Simulation summary

When Ba₂Fe₆O₁₁ (space group Pnnm) is calculated with r2SCAN+U, the rigidity modulus is 39 GPa and the Young's modulus (Y) is 104 GPa.
When GaAl₃As₄ (space group P4̄3m) is calculated with r²SCAN, the rigidity modulus is 45 GPa and the Young's modulus (Y) is 113 GPa.
When ZrCu₄Ag (space group F4̄3m) is calculated with GGA-PBEsol, the rigidity modulus is 72 GPa and the Young's modulus (Y) is 187 GPa.
When PtTe2 (space group P-3m1) is calculated with r2SCAN+D4, the rigidity modulus is 34 GPa and the Young's modulus (Y) is 84 GPa.
We ran r2SCAN+U+rVV10 on MgNbOF₅·4H₂O (space group P2₁) and found that its rigidity modulus is 18 GPa and its Young's modulus (Y) is 42 GPa.
When Mo₃Rh₄ (space group P2₁/m) is calculated with r²SCAN, the rigidity modulus is 148 GPa and the Young's modulus (Y) is 379 GPa.
When BaMg₄Si₃ (space group P4/mmm) is calculated with GGA-PBEsol, the rigidity modulus is 44 GPa and the Young's modulus (Y) is 104 GPa.
We ran r²SCAN on LN-type zinc tin trioxide and found that its rigidity modulus is 84 GPa and its Young's modulus (Y) is 221 GPa.
When PtPb₂ (space group I4/mcm) is calculated with GGA-PBEsol, the rigidity modulus is 19 GPa and the Young's modulus (Y) is 53 GPa.
We ran r²SCAN on Ti₂MoZn (space group P4/mmm) and found that its rigidity modulus is 37 GPa and its Young's modulus (Y) is 103 GPa.
We ran r2SCAN+rVV10 on CuGa5O8 (space group F-43m) and found that its rigidity modulus is 64 GPa and its Young's modulus (Y) is 174 GPa.
We ran r²SCAN on Hf₄Co₂In₅ (space group P2/m) and found that its rigidity modulus is 65 GPa and its Young's modulus (Y) is 161 GPa.